At the DFT-PBE level, W2ZnCdO8 (No. 3) (+1.5% biaxial strain parallel to (010)) shows a calculated band gap of 2.99 eV.
At the GLLB-SC level, RbAsF6 (No. 148) shows a calculated band gap of 8.67 eV.
According to DFT-r2SCAN, GeSc2Se2Te2 (I-4m2) (+1% biaxial strain in the (001) plane) has a calculated band gap of 0.68 eV.
According to DFT-PBEsol, AlZr3Hf3Ge (No. 148) has a calculated band gap of 0.00 eV.
At the DFT-PBEsol level, Au3In5Sn3Sb (Amm2) (-1.5% biaxial strain in the (001) plane) shows a calculated band gap of 0.00 eV.
According to PBEsol+D3(BJ), BiAgGe2P4 (No. 82) (+2% biaxial strain parallel to (001)) has a calculated band gap of 0.00 eV.
According to optB86b-vdW, NiZnGa2 (P-3m1) has a calculated band gap of 0.00 eV.
At the DFT-HSE06 level, InGa5As6 (No. 156) shows a calculated band gap of 0.89 eV.
According to HSE06@PBE, A-type Y2O3 (P-3m1) has a calculated band gap of 5.90 eV. Experiment gives Y2O3 (Ia-3) a band gap of 5.6 eV (approximate value).
According to GFN1-xTB (tight binding), a two-dimensional (2D) nanosheet of Mo3TiS6Se2 (biaxially strained in plane by +1%) (remark: doubtful: the gap is so narrow that the bands may be crossed or inverted) has a calculated band gap of 0.04 eV.
According to HSE03, SnCdCu2O4 (No. 12) (+1% biaxial strain parallel to (001)) has a calculated band gap of 1.19 eV.
At the DFT-PBEsol level, TaSi5C6 (P3m1) (-0.8% biaxial strain in the (11-20) plane) shows a calculated band gap of 0.00 eV.
At the DFT-PBE level, MoRh9 (P-6m2) shows a calculated band gap of 0.00 eV.
At the HSE06@PBE level, AlGa2InP4 (No. 8) shows a calculated band gap of 2.17 eV.
According to DFT-PBE, Zn2GeSiN4 (No. 7) (-1% axial strain in the [001] direction) has a calculated band gap of 2.53 eV.
According to DFT (LDA), LuGaO3 (P63/mmc) has a calculated band gap of 2.34 eV.